First-principles data

compound; symmetry; system; method; remark; result
exchange reaction GaH₂(C₂H₅)(g) + SiH₄(g) → GaH₃(g) + SiH₃CH₂CH₃(g); -; -; PW6B95-D3(BJ)//ωB97X-D3(BJ); not checked against measurements; ΔrH(298 K) -10.2 kJ mol⁻¹
α-cristobalite SiO₂(101) slab with 4.9 single Si–OH groups per square nanometer of surface; -; "reaction O-GaMe2* + MeNH2 → O-GaMe(NHMe)* + CH4 (co-reactant's ligand exchange; following O-H* + GaMe3 → O-GaMe2* + CH4; the grafted Ga is bonded to one O and one OH of the surface), lateral cell size 1.63 nm²"; HSE06-D3(BJ)//r²SCAN+rVV10; r2SCAN+rVV10 missed its lab check on barriers; "intrinsic activation energy (adsorbed state to transition state) 1.35 eV; TS energy relative to isolated reactants 0.13 eV; reverse activation energy relative to the adsorbed products 0.63 eV"
(111) face of bare iridium; -; ordered monolayer of the phosphonic acid C6H7O3P (R-PO(OH)2 → RPO3* + H2, R = phenyl), Γ = 3.93 molecules nm⁻², 2/cell; rev-vdW-DF2; not checked against measurements; Φ_bare 5.80 eV
the reaction AlH(Cp)* → AlH* + (Cp)* on Al-terminated D023-ZrAl3(110); -; -; rev-vdW-DF2; -; "transition-state Al–C bond length for the bond being broken 2.42 Å; magnitude of the imaginary vibrational wavenumber at the saddle point, slab kept rigid 24 cm^-1; net Bader charge of the adsorbate at the transition state -0.70 e; zero-point energy correction to the forward activation energy -0.04 eV"
HfSiO4; I41/amd; Al on Si's site next to P on Si's site, charge +1, spin 1/2, about Cs symmetry, nucleus: Hf with 8 O at 2.10 to 2.33 Å, 2.33 Å from the atom with the most spin; HSE06; the isotropic part lacks core polarization; "A_iso(¹⁷⁷Hf) -10.8 MHz; ¹⁷⁷Hf anisotropic hyperfine parameter b (A∥ = a + 2b) -0.53 MHz"
glassy MgAl₂O₄; -; one Kr atom, at one cell's bottleneck, in a ring of 4 Al, 2 Mg and 6 O atoms, centred 1.55 Å from the nearest atom of the undisturbed glass, closest contact Kr to Al 2.59 Å; r²SCAN+rVV10; "not checked against measurements; a learned potential made the glass; bonds of the glass change; a lower path may be missing"; "overall permeation barrier along the optimal minimum-energy path (MEP) through the glass, referenced to the isolated gas species 5.22 eV; diffusion barrier (highest point on the lowest-barrier path through the glass, relative to the lowest-energy site) 4.24 eV; ZPVE contribution to the permeation energy barrier 0.02 eV"
substitutional Rh (Si site, 4.2 Å deep) in Si-terminated RhSi(011) (MnP prototype); -; c > a > b cell setting; RPBE on rescaled rev-vdW-DF2 geometries; the same calculation in rev-vdW-DF2 missed its lab check on pure metals; substitution energy E_sub (Rh on the Si site, elemental solid reference states) 3.21 eV
the reaction Ru(CH2CHCHCH2)(PhEt)* → Ru(PhEt)* + CH2CHCHCH2* on Ru(0001) precovered with 5.0 O per nm²; -; 1.59 nm² cell, PhEt: ethylbenzene; harmonic transition-state theory on rev-vdW-DF2; "this method missed its lab check on clean surfaces' barriers; a pose with a barely broken bond is lower; an adsorbed state may be short-lived; the barrier may be far too high, as the path may not begin at the reactant's lowest pose; DFT didn't follow the whole path; may be too fast, as any rise to the separated fragments isn't counted"; "lg(k_fwd/s⁻¹) at 200 °C 1.9; lg(k_fwd/s⁻¹) at 300 °C 4.1; lg(k_fwd/s⁻¹) at 400 °C 5.6"
a-InGaZnO (In:Ga:Zn = 2:1:3); -; "Zn atom (neighbours O at 1.93, 1.94, 1.98 and 2.43 Å; nearest metal Zn at 2.92 Å; 3.85 Å from the defect) at an O vacancy (charge +2; the missing O was bonded to 3 In and 1 Zn; nearest metals Zn at 2.1 Å, In at 2.2 Å, In at 2.4 Å, In at 2.6 Å and In at 3.5 Å)"; r²SCAN ΔSCF; "not checked against measurements; a learned potential made the glass; includes a lasting rearrangement of the glass; without the cell's charged background, about 0.2 eV higher per unit of positive charge"; Zn 2p BE shift vs. mean Zn BE of the defect-free film 0.37 eV
bare Cu2O(111); -; C atom (bonded to O and 2 C) of intact adsorbed hexafluoroacetylacetone (enol), coverage 0.81 per nm²; HSE06 ΔSCF on r²SCAN+rVV10 geometries; "its lab check passed, but had no case like this; another termination may be more stable; the surface is metastable, as it has a lower form; includes a rearrangement of the slab; at best metastable, as a reacted form is lower; less sure, as electrons probably drifted into a level that the hole pulls down"; C 1s BE (vs. E_vac of the adsorbate-free surface, one-point calibration to experiment) 291.99 eV
the aqueous cleavage of the Zr-O bond of Zr(OH)F2-OZr(OH)3 (a cluster model of ZrO2) by H2O2 (keeping its O-O bond); -; 3 further explicit waters, etchant at 1 mol/L, a path on which the metal first binds the new group; ωB97M-V/SMD//B3LYP-D4; "this method missed its lab check; includes the metal's uptake of water; the metal may hold too few waters; forms with a further bridge, which can be much lower, were left out"; "electronic energy of INT3 with respect to the isolated reactants, target bond still intact and a new group other than water coordinated to the metal -189.8 kJ mol⁻¹; E_elec rel. to isolated reactants (TS4, Zr-O breaking) -128.9 kJ mol⁻¹; electronic energy of the post-reactive complex measured from the reactants at infinite separation -147.2 kJ mol⁻¹"
an extra B atom in amorphous TiN; -; mean over cells, no tunneling; r²SCAN + harmonic transition-state theory; "not checked against measurements; the glass itself settled at a site, which makes this unsure; a most stable site has a host atom moved to another place, and a lower one may have been missed; an unconverged hop may be higher; for H in metallic glasses such barriers are mostly above the measured ones; a learned potential made the glass; may be off by several orders of magnitude"; "log10 of the diffusion coefficient in m²/s at 25 °C -51.3; log10 of the diffusion coefficient in m²/s at 100 °C -42.3; log10 of the diffusion coefficient in m²/s at 400 °C -26.5"